Calculated properties

With HSE06 hybrid DFT, we obtain for a (101)-oriented surface of Hf5InRu4 (P4/mmm, No. 123) (9.4 Å film) (remark: doubtful: it includes the strain energy of another functional's geometry) an E_surf of 2.49 J/m2.
With vdW-DF-cx, we obtain for BaBiLi (P6_3/mmc, No. 194) an electron effective mass m* of 0.28 mₑ.
With r2SCAN+SOC, we obtain for AuIn4La12Pd (P-62m, No. 189) a volume per atom of 32.0 Å^3/atom.
Calculations on a (001)-oriented surface of HfIn2 (I4_1/amd, No. 141) (20.1 Å film) with WC yield a near-Fermi-level density of states (DOS, window half-width ≈ 0.2 eV) of 0.377 states/eV per atom.
Calculations on S2Sb4SeTe3 (Cm, No. 8) with r2SCAN+D3(BJ) (remark: doubtful: it includes the strain energy of another functional's geometry) yield a mixing enthalpy with respect to R3m Sb4Se3Te3 and R3m Sb4S3Te3 of -1.896 meV/atom.
Calculations on a (100)-oriented surface of CuFeSb (P4/nmm, No. 129) (3.8 Å film) with r2SCAN meta-GGA yield an average nearest-neighbour interatomic distance of 2.528 Å, a slab thickness between the outermost nuclei of 2.992 Å and a shortest interatomic contact of 2.384 Å.
Calculations on Si incorporated on the As sublattice (next to 6 Ti) in AsCNbTi (P-6m2, No. 187) (1 in 8) with r2SCAN meta-GGA yield a near-Fermi-level density of states (DOS, window half-width ≈ 0.4 eV) of 0.364 states/eV per atom.
With HSE06 hybrid DFT, we obtain for a (100)-oriented surface of CaLa2Ru (C2/m, No. 12) (12.6 Å film) (remark: doubtful: it includes the strain energy of another functional's geometry) an E_surf of 0.39 J/m2.
Calculations on Co2NiPt7Pd2 (I4mm) with DFT (PBEsol) yield an E_f of -0.05 eV per atom.
With WC, we obtain for a neutral La monovacancy (next to 10 La, 3 Sb and 2 Sn) in La10Sb3Sn3 (P-62m, No. 189) (32-atom cell) a near-Fermi-level density of states (DOS, window half-width ≈ 0.4 eV) of 1.046 states/eV per atom.
Calculations on SZr (I4_1md, No. 109) with AM05 yield a computed energy separation between the highest filled and lowest empty states of 0.018 eV.
With r2SCAN meta-GGA, we obtain for a (001) film of NbNi2 (about 11 Å thick (on the ordered crystal's own axes), with Ti for the outermost Nb) an electron work function of 4.42 eV.